Calculated properties

crystal & symmetry & method & result \\
\hline
PdPt12Zn3 & P4/mmm & r2SCAN meta-GGA & colour CIELAB (L*) 87; colour CIELAB (a*) 0.00; colour CIELAB (b*) 7; colour CIELAB (C*) 7 \\
orthorhombic Ti$_3$IrN & Imma & r2SCAN meta-GGA & wavelength (dip in reflectance) 510 nm; reflectance (dip in reflectance) 40 % \\
Rb2KNaH4 & Cmcm & r2SCAN meta-GGA & mean Bader charge (Rb) 0.77 e; mean Bader charge (K) 0.83 e; mean Bader charge (Na) 0.81 e; mean Bader charge (H) -0.79 e \\
Ba3MnN4 & Pbca & r2SCAN meta-GGA & calculated band gap 0.0 eV \\
monoclinic MgVP$_2$O$_7$ & P2$_1$/c & r²SCAN+U & net magnetic moment 0.0 μB per atom \\
cubic Ni$_2$PdSe$_4$ & Fd-3m & r2SCAN meta-GGA & net magnetic moment 0.1 μB per atom \\
cubic ScPdCuGa & F-43m & r2SCAN meta-GGA & interband ε2 (0.5 eV) 74; interband ε2 (0.75 eV) 33; interband ε2 (1 eV) 14; interband ε2 (1.25 eV) 30; interband ε2 (1.5 eV) 26; interband ε2 (2 eV) 9.6 \\
MnNi5 & Cmmm & r2SCAN meta-GGA & net magnetic moment 1.2 μB per atom \\